r²SCAN gives cubic Cs2LiScF6 in Fm-3m, no. 225 an electronic contribution to the dielectric constant of 2.37, a frequency of the lowest-lying optical mode of -18 cm^-1 and a phonon ω_max of 497 cm^-1. r²SCAN predicts that hexagonal Rb2Te2 in P-62m, no. 189 has an electronic contribution to the dielectric constant of 4.00. r²SCAN gives tetragonal LiAlO2 in P4/nmm, no. 129 an electronic contribution to the dielectric constant of 2.65, a wavenumber of the lowest optical phonon at the Γ point of 190 cm^-1, a highest zone-centre phonon wavenumber with the longitudinal-optical (LO) correction of 978 cm^-1 and a total hyperbolic bandwidth of 475 cm^-1. r²SCAN predicts that orthorhombic BaNbO2N in Pmc2_1, no. 26 has an electronic contribution to the dielectric constant of 5.98. r²SCAN gives monoclinic AgSb2Se3Cl in C2/m, no. 12 an electronic contribution to the dielectric constant of 13.03. r²SCAN gives pseudowollastonite (CaSiO3) in C2/c, no. 15 an electronic contribution to the dielectric constant of 2.72, a frequency of the lowest-lying optical mode of 71 cm^-1, a highest zone-centre phonon wavenumber with the longitudinal-optical (LO) correction of 1171 cm^-1 and a Pekar factor 1/ε_∞ − 1/ε_0 of 0.259. r²SCAN predicts that LiPt2S3 in P63mc has an electronic contribution to the dielectric constant of 10.50. HSE06 gives cubic double perovskite Cs2NaBiF6 an electronic contribution to the dielectric constant of 2.30, a frequency of the lowest-lying optical mode of 49 cm^-1 and a phonon ω_max of 448 cm^-1. r²SCAN gives cubic RhAsSe in P2_13, no. 198 an electronic contribution to the dielectric constant of 18.66. r²SCAN gives orthorhombic NaAuSe in Cmcm, no. 63 an electronic contribution to the dielectric constant of 5.91. r²SCAN predicts that cubic Sn3SeS2 in P2_13, no. 198 has an electronic contribution to the dielectric constant of 10.16, a wavenumber of the lowest optical phonon at the Γ point of 42 cm^-1 and a highest zone-centre phonon wavenumber with the longitudinal-optical (LO) correction of 285 cm^-1. r²SCAN gives LiBe2F5 in P21 an electronic contribution to the dielectric constant of 1.80. r²SCAN gives trigonal LiIrSe2 in P-3m1, no. 164 an electronic contribution to the dielectric constant of 12.49, a wavenumber of the lowest optical phonon at the Γ point of 176 cm^-1 and a highest zone-centre phonon wavenumber with the longitudinal-optical (LO) correction of 354 cm^-1. r²SCAN predicts that beta-GaS in P6_3/mmc, no. 194 has an electronic contribution to the dielectric constant of 5.55, a wavenumber of the lowest optical phonon at the Γ point of 16 cm^-1 and a highest zone-centre phonon wavenumber with the longitudinal-optical (LO) correction of 362 cm^-1. In experiments on it, the electronic permittivity is 5.3 (hexagonal, along c). r²SCAN gives tetragonal NaAlTe2 in I4/mcm, no. 140 an electronic contribution to the dielectric constant of 6.62. r²SCAN gives rhombohedral LaAgO2 in R-3m, no. 166 an electronic contribution to the dielectric constant of 4.48, a wavenumber of the lowest optical phonon at the Γ point of 84 cm^-1 and a highest zone-centre phonon wavenumber with the longitudinal-optical (LO) correction of 615 cm^-1. LDA predicts that cubic RbAgTa2O6 in Fm-3m, no. 225 has an electronic contribution to the dielectric constant of 6.20, a wavenumber of the lowest optical phonon at the Γ point of -103 cm^-1 and a highest zone-centre phonon wavenumber with the longitudinal-optical (LO) correction of 940 cm^-1. r²SCAN predicts that Cs2GeO3 in C2/m has an electronic contribution to the dielectric constant of 2.88. r²SCAN predicts that orthorhombic Sr2O(CO3) in Amm2, no. 38 has an electronic contribution to the dielectric constant of 2.96, a wavenumber of the lowest optical phonon at the Γ point of 51 cm^-1, a highest zone-centre phonon wavenumber with the longitudinal-optical (LO) correction of 1540 cm^-1 and a mean polar phonon frequency of 55 cm^-1. r²SCAN gives pyrite-type ZnS2 an electronic contribution to the dielectric constant of 7.54, a wavenumber of the lowest optical phonon at the Γ point of 77 cm^-1, a highest zone-centre phonon wavenumber with the longitudinal-optical (LO) correction of 502 cm^-1 and a Pekar factor 1/ε_∞ − 1/ε_0 of 0.0716. r²SCAN predicts that tetragonal BiOCl in P4/nmm has an electronic contribution to the dielectric constant of 5.58. r²SCAN gives trigonal TlLaGeCl6 in P3, no. 143 an electronic contribution to the dielectric constant of 4.13. r²SCAN gives TbBS3 in Pna21 an electronic contribution to the dielectric constant of 6.24, a wavenumber of the lowest optical phonon at the Γ point of 71 cm^-1, a highest zone-centre phonon wavenumber with the longitudinal-optical (LO) correction of 899 cm^-1 and a mean polar phonon frequency of 135 cm^-1. r²SCAN gives tetragonal Rb2UZrO6 in P4mm, no. 99 an electronic contribution to the dielectric constant of 4.74, a wavenumber of the lowest optical phonon at the Γ point of 103 cm^-1, a highest zone-centre phonon wavenumber with the longitudinal-optical (LO) correction of 766 cm^-1, a lowest IR-active phonon frequency of 103 cm^-1 and a birefringence in the static limit of 0.070.